Formula, System, Method, Remark, Result
decomposition of adsorbed CHCHCHCHCCH to adsorbed CHCHCHCCH and adsorbed CH on Al-terminated θ-CuAl2(001), -, RPBE//rev-vdW-DF2, the surface itself rearranges, activation barrier from the adsorbed reactant 1.18 eV
gaseous SiF3I⁻, "doublet, anion of: trifluoroiodosilane", ωB97X-D3(BJ), -, zero-point energy 0.231 eV; lowest harmonic wavenumber 104 cm-1; highest harmonic wavenumber 831 cm-1
nitrogen atom adsorbed on an amorphous HfO2 film surface with 6.7 × 10¹⁴ OH/cm², adsorbate surface density 0.84 × 10¹⁸ m⁻², r2SCAN+rVV10, "one small patch, and a learned potential made the glass; a bond of the surface opens", net Bader charge on the adsorbate -0.54 e; vacuum level shift on adsorption 0.14 eV; magnitude of the adsorbate's Hirshfeld spin moment 0.61 μB
heavily doped InGaZnO4 (R3m) in which 3.1×10²¹ germanium atoms per cm³ replace 25% of the zinc atoms, "non-SOC calculation, crystal with distinct Ga and Zn layers, ordered array of charge-neutral dopants, undoped lattice constants from r2SCAN", DFT-r2SCAN, not checked against measurements; the valence band edge is ill-defined, shift on doping of the lowest level into which the valence band edge splits -1.021 eV; spectral weight of the lowest level into which the valence band edge splits 12 %; shift on doping of the second-lowest level into which the valence band edge splits -0.972 eV; spectral weight of the second-lowest level into which the valence band edge splits 20 %; shift on doping of the third-lowest level into which the valence band edge splits -0.457 eV; spectral weight of the third-lowest level into which the valence band edge splits 40 %